First-principles data

binary-encounter-Bethe (BEB) theory on Hartree-Fock orbitals with an ωB97M-V threshold run on gaseous BMe3(SMe2), name: (dimethyl sulfide)trimethylboron (remark: not checked against measurements) finished: incident electron energy at maximum ionization cross section = 72 eV
HSE06 on r2SCAN geometries run on non-crystalline In–Ga–Zn oxide with [In]:[Ga]:[Zn] = 5:1:6, O atom (bonded to 1 Ga and 2 Zn; 3.88 Å from the defect) at interstitial H (charge -1; as a hydroxyl; nearest metals Zn at 2.4 Å, In at 2.4 Å, Zn at 2.4 Å, In at 2.5 Å and Zn at 2.9 Å) (remark: such values missed their lab check; a learned potential made the glass; the structure isn't a minimum in HSE06; it may ionize in a larger cell; metals trap two of the electrons, and in HSE06 such forms are almost never as stable as charge +1) finished: ¹⁷O QCC (C_Q) = 5.74 MHz
r2SCAN+rVV10 run on wurtzite-type ZnO with lithium substituted on 8.33% and yttrium on 8.33% of the cation sites, fully relaxed, single Zn40Li4Y4O48 SQS finished: effective CN of O = 3.9, d_mean(O), bond length = 1.985 Å
r2SCAN+rVV10 run on ZnF2(110) surface, ligand transfer F* + Si(CH3)3(NMe2) → NMe2* + SiF(CH3)3, which hands NMe2 to a top Zn atom (originally bonded to 5 F), lateral cell area of 1.65 nm² finished: ZPE correction to the activation energy from the adsorbed state = -0.02 eV, ΔZPE‡ (separated reactants → TS) = -0.03 eV, ΔZPE of adsorption before reaction = 0 eV, ΔE_ZPE for the reaction, from isolated reactants to isolated products = 0.00 eV
harmonic transition-state theory on optB88-vdW//rev-vdW-DF2 run on reaction TiO(CH3CH(CH3)O)3* → Ti(CH3CH(CH3)O)3* + O* on N/Ti-terminated TiN(100) (remark: the same calculation in rev-vdW-DF2 missed its lab check on barriers) finished: 200 °C forward rate constant, log10(k/s⁻¹) = -12.7, 300 °C forward rate constant, log10(k/s⁻¹) = -8.0, 400 °C forward rate constant, log10(k/s⁻¹) = -4.7
RPBE//rev-vdW-DF2 run on the reaction CH3CCH3* → CH3CCH2* + H* on Al/Cu-terminated θ-CuAl2(101) (remark: not checked against measurements) finished: ΔEr (each adsorbed species calculated separately) = -0.06 eV
r2SCAN on r2SCAN+rVV10 geometries run on a free-standing (111) film of 5 cation layers cut from cubic (fluorite, Fm-3m) CeO2, with 3 HCl taken up on each face per 51 Å² cell (remark: not checked against measurements; sensitive to the arrangement of H) finished: magnitude of the vacuum-level offset between the two faces = 0.00 eV
HSE06 on r2SCAN+rVV10 geometries run on monoclinic (P21/c) ZrO2 with Sr on 3.12% of the cation sites and W on 3.12% of the cation sites, stress-free, one quasi-random Zr30SrWO64 cell (remark: not checked against measurements) finished: calculated band gap (counting any defect levels) = 3.83 eV
HSE06 ΔSCF on r2SCAN geometries run on non-crystalline In–Ga–Zn oxide with [In]:[Ga]:[Zn] = 2:1:3, Zn atom (with a share of the trapped electrons; neighbours O at 1.92, 2.03 and 2.11 Å; nearest metal In at 2.49 Å; 4.28 Å from the defect) at interstitial H (charge -1; as a hydroxyl; nearest metals In at 2.3 Å, In at 2.5 Å, Zn at 2.5 Å, Zn at 2.6 Å and Zn at 2.7 Å) (remark: not checked against measurements; a learned potential made the glass; metals trap two of the electrons, and in HSE06 such forms are almost never as stable as charge +1; without the cell's charged background, about 0.2 eV higher per unit of positive charge) finished: ΔEB(Zn 2p) with respect to the pristine-film Zn average = -0.05 eV
DD-r2SCAN run on wurtzite AlN (P63mc), Re on Al's site, net spin 4 μB at charge 0 and 5 μB at charge -1, in a metastable form at charge 0 (remark: such values missed their lab check) finished: Franck–Condon shift dFC in charge state 0, from the geometry of charge state -1 = 0.95 eV, Huang-Rhys parameter for charge state 0, from the relaxed geometry of charge state -1 = 35, effective mode energy in charge state 0, one-dimensional 0/-1 configuration coordinate = 23 meV, Franck–Condon shift dFC in charge state -1, from the geometry of charge state 0 = 0.98 eV, Huang-Rhys parameter for charge state -1, from the relaxed geometry of charge state 0 = 34, effective mode energy in charge state -1, one-dimensional 0/-1 configuration coordinate = 24 meV
r2SCAN on rescaled PBEsol geometries run on cubic platinum (Fm-3m, No. 225), unsupported 1.13-nm-thick nanosheet with (111) faces, made, 5-atomic-layer slab, ordered O adsorption on the top side at a coverage of 7.5 × 10¹⁴ atoms/cm², conduction along [10-1] at 300 K (remark: not checked against measurements) finished: conductance per unit width in the ballistic limit (Fermi energy shifted by -0.2 eV) = 18.7 G₀/nm, conductance per unit width in the ballistic limit (Fermi energy shifted by -0.1 eV) = 17.9 G₀/nm, conductance per unit width in the ballistic limit (Fermi energy shifted by +0.1 eV) = 14.6 G₀/nm, conductance per unit width in the ballistic limit (Fermi energy shifted by +0.2 eV) = 13.7 G₀/nm
RPBE//rev-vdW-DF2 run on SiCl2F2* dissociation to SiCl2F* + F* over Si-terminated HfSi(210) (lattice constants b < c < a) (remark: not checked against measurements) finished: ΔEr (each adsorbed species calculated separately) = -1.41 eV
r2SCAN-D4//ωB97X-D3(BJ) run on the gas-phase protolysis Ni(CH2CHCH2)Cp + CH3CH(CH3)OH → Ni(CH3CH(CH3)O)Cp + CH3CHCH2 (remark: the same calculation in ωB97M-V missed its lab check on transition metals' reaction enthalpies) finished: reaction enthalpy ΔHr (298 K) = 40.3 kJ/mol
RPBE on rescaled r2SCAN geometries run on tetragonal molybdenum disilicide (I4/mmm, No. 139), P bound to the Si vacancy, 5 Mo and 9 Si around P, counting Si vacancy formation relative to pure Si, P supplied by PH3 with loss of H2 (remark: not checked against measurements; vacancy energies converge slowly with the cell's size in this crystal) finished: E_sol (no ZPE) = 0.46 eV, impurity solution energy after r2SCAN zero-point correction = 0.29 eV
RPBE on r2SCAN geometries run on hexagonal zirconium diboride (P6/mmm, No. 191), point defect Au_{B} (remark: not checked against measurements; may not be converged with the cell's size) finished: heat of solution of gold (references: bulk Au and bulk B) = 4.79 eV
HSE06 run on threefold-coordinated Ge atom bonded to two Ge and one O, close to the SiO2/Ge(001) interface, 0.6 Å into the Ge from interface 1, total charge 0, reaction: Ge• + HF → Ge-F + H (remark: one path at one site in one model; not checked against measurements) finished: energy of the separated products relative to the separated reactants = 1.07 eV
binary-encounter-Bethe (BEB) theory on G0W0 levels//ωB97X-D3(BJ) run on gaseous SO3, name: sulfur trioxide (remark: not checked against measurements) finished: total electron-impact ionization cross section Q_ion(200 eV) = 5.73 Å², total electron-impact ionization cross section Q_ion(500 eV) = 3.63 Å², total electron-impact ionization cross section Q_ion(1000 eV) = 2.27 Å²
HSE06 (relaxed in HSE06) run on oxygen interstitial defect in a-Ga-Zn-O, Ga/Zn = 2/1, peroxide site (stable at charge 0), O(1) coordinated by Ga 1.96 Å, Zn 2.02 Å, O(2) by Zn 1.98 Å, Ga 1.98 Å (remark: a learned potential made the glass; not checked against measurements, and a related check on crystals missed; one site in one model; includes a lasting rearrangement of the glass) finished: trap depth Ec − Et (0/-) = 1.25 eV, trap depth Ec − Et (-/2-) = 2.10 eV, trap level Et − Ev (0/2-) = 1.48 eV, trap level Et − Ev (0/-) = 1.90 eV, trap level Et − Ev (-/2-) = 1.06 eV
rev-vdW-DF2 run on Ru(0001)-(2×2)-O (hcp hollow, 1/4 ML), band of the skeletal bend at C bonded to three C and Pt (mixed with the skeletal bend at Pt bonded to seven C and two Ru; skeletal bend at CH bonded to two C and Pt; the lower in wavenumber of 2 such; one mode per cell) at the reacting site after the step Pt(MeCp)Me3 → Pt(MeCp)Me2* + Me*, lateral cell size 1.0 nm² (remark: not checked against measurements; the product may have lower forms) finished: IR intensity per cell with the field normal to the surface = 0.3 km/mol
rev-vdW-DF2 with HSE06 band edges run on orthorhombic tantalum(V) nitride (Cmcm, No. 63), point defect Ba_{Ta}, 4c site, 6 nitrogen neighbours, average distance 2.08 Å, chemical potentials fixed at the pure-element values (remark: not converged with the cell's size; not checked against measurements) finished: formation energy with the Fermi level at midgap = 5.65 eV, lowest-formation-energy charge state at midgap = -3 e
r2SCAN+rVV10 run on monolayer MoS2, with one top S in 16 missing, etch step CF3I(g) → I and CF3, at the surface (CF3I breaking its C-I bond), 1.40 nm² cell (remark: not checked against measurements) finished: adsorption energy E_ads before reaction (negative = exothermic) = -0.37 eV, relative energy of the product (separated reactants = 0) = -0.01 eV
PBEsol ΔSCF on r2SCAN geometries run on zinc-blende cadmium telluride (F-43m, No. 216), point defect Ru_{Cd}, charge +2, atom: Cd with 4 Te at 2.81 to 2.97 Å, 4.6 Å from the defect (remark: such values missed their lab check, which had only other elements) finished: Cd 3d binding energy shift with respect to the pristine bulk = 0.42 eV
RPBE run on diffusion of the pair of substitutional Cl and a vacancy on Co sites along the Σ11 (113)[1-10] symmetric tilt grain boundary in fluorite CoSi2 (remark: not checked against measurements) finished: defect segregation energy with respect to bulk CoSi2 (negative = bound) = -2.14 eV
r2SCAN ΔSCF on HSE06 geometries run on fully strained Al0.25Ga0.75N on (0001) GaN, Ga atom (bonded to 3 N at 1.96 to 2.00 Å; 1.9 Å from the defect's centre; 6.1 Å into the Al0.25Ga0.75N from the interface at the N face (000-1) of GaN) at an N vacancy (charge 0; spin moment 1 μB; 6.1 Å into the Al0.25Ga0.75N from the interface at the Ga face (0001) of GaN) in a stack (remark: atoms' shifts narrowly missed their lab check; one small model of the interface; the alloy is an ordered stand-in; the mean of any spin-split line) finished: EB(Ga 2p, with defect) − EB(Ga 2p, same atom without defect) = -0.32 eV
HSE06 on r2SCAN+rVV10 geometries run on Be+Si co-substituted rocksalt AlN (cation-site fractions: 16.7% Be, 16.7% Si), fully relaxed, single Al32Be8Si8N48 SQS (remark: the same calculation in r2SCAN+rVV10 missed its lab check) finished: ΔE relative to wurtzite = 448.4 meV per formula unit
harmonic transition-state theory on r2SCAN+rVV10//rev-vdW-DF2 run on reaction Hf(NH2)Cp2* → Hf(NH2)(Cp)* + (Cp)* on Hf/N-terminated HfN(100) (remark: the same calculation in rev-vdW-DF2 missed its lab check on barriers) finished: 200 °C forward rate constant, log10(k/s⁻¹) = 11.4, 300 °C forward rate constant, log10(k/s⁻¹) = 11.7, 400 °C forward rate constant, log10(k/s⁻¹) = 11.8, log10(k_rev/s⁻¹) at 300 °C, per site at unit coverages = 7.0
harmonic transition-state theory on RPBE//rev-vdW-DF2 run on the reaction Mo(HN(CH3)2)(N(CH3)2)3(NH2)* → Mo(N(CH3)2)3(NH2)* + HN(CH3)2* on Mo/N-terminated β-Mo2N(001) (remark: the barrier may be too low, as DFT didn't follow the whole path) finished: 200 °C forward rate constant, log10(k/s⁻¹) = 10.9, 300 °C forward rate constant, log10(k/s⁻¹) = 11.6, 400 °C forward rate constant, log10(k/s⁻¹) = 12.1, log10(k_rev/s⁻¹) at 300 °C, per site at unit coverages = -3.5
LDA on r2SCAN+rVV10 geometries run on shorted capacitor of wurtzite Al0.67Sc0.33N (0001) on Mo(110) and under Ru(0001), 8 cation planes thick, ordered alloy with zigzag chains of the rarer cation, bcc Mo and hcp Ru strained to fit the film, abrupt single-domain model (remark: not checked against measurements) finished: interface-averaged electron Schottky barrier in the up-polarized state minus that in the down-polarized state = -0.09 eV
r2SCAN run on non-crystalline In–Ga–Zn oxide with [In]:[Ga]:[Zn] = 1:1:4, Zn atom (bonded to 5 O; 3.85 Å from the defect) at an O vacancy holding one H (charge +1; as H on metal; the missing O was bonded to 1 Ga and 2 Zn; nearest metals Ga at 1.8 Å, Zn at 2.1 Å, Zn at 2.8 Å, Zn at 3.2 Å and Zn at 3.3 Å) (remark: not checked against measurements; a learned potential made the glass; without the cell's charged background, about 0.2 eV higher per unit of positive charge; with the core hole its sign may differ) finished: initial-state Zn 1s core-level shift (CLS) from the mean Zn binding energy in the defect-free film = -0.20 eV, initial-state Zn 1s core-level binding energy shift relative to the same atom in the defect-free structure = 0.03 eV
detailed balance with unit sticking on rev-vdW-DF2 run on ZnCl2/W(110) (remark: this method missed its lab check on binding energies; some starts fell apart, so it may be short-lived) finished: desorption rate constant at 200 °C, log10(k/s⁻¹) = -7.7, desorption rate constant at 300 °C, log10(k/s⁻¹) = -3.8, desorption rate constant at 400 °C, log10(k/s⁻¹) = -1.0
RPBE//rev-vdW-DF2 run on CH3OH* on Cl-precovered Mo(110), 5.3 Cl nm⁻², simulation cell of 1.12 nm² in the surface plane (remark: the same calculation in rev-vdW-DF2 missed its lab check on clean surfaces) finished: adsorption energy (negative values indicate binding) = 0.04 eV, ΔE_ads relative to the clean surface (positive = weaker adsorption) = 0.32 eV
ωB97X-D3(BJ) run on transition state of the gas-phase protolysis Rh(EtCp)(cod) + CH3OH → Rh(CH3O)(cod) + EtCpH, singlet path; EtCpH: 1-ethylcyclopentadiene, cod: 1,5-cyclooctadiene finished: breaking rhodium–carbon bond distance = 2.36 Å, Mayer bond order of the breaking Rh–C bond = 0.60, breaking hydrogen–oxygen bond distance = 1.39 Å, Mayer bond order of the breaking H–O bond = 0.25, r_Rh–O (forming bond) = 2.03 Å, Mayer bond order between the bond-forming Rh and O atoms = 0.40